| compound | case | functional | remark | distance from adsorbate F to the bonded surface Ti atom [angstrom] | vertical distance above the highest heavy atom of the adsorbate-free surface [angstrom] |
|---|---|---|---|---|---|
| clean C54-TiSi2(001) slab | F atom (bonded to Ti of the surface) of reacted CF2 (split into CF (on Si and Ti) and F (on Ti)), coverage 0.64 per nm² | r²SCAN+rVV10 | the thin slab distorts; the surface is metastable, as it has a lower form; other products may be lower | 1.80 | 1.9 |